Calculated properties

* SiO2(101) surface (α-cristobalite) bearing 4.9 OH/nm² as single silanols, reaction O-H* + SiMe3Cl + MeNH2 → O-SiMe3* + MeNH2·HCl (first ligand exchange), 1.63 nm² supercell: r2SCAN+rVV10 TS distance between the Si and O atoms that become bonded 2.19 Å, transition-state interatomic distance of the O–H bond broken in the reaction 1.53 Å, transition-state interatomic distance of the Si–Cl bond broken in the reaction 2.26 Å, lower-bound estimate of the transition structure's imaginary frequency 117 cm^-1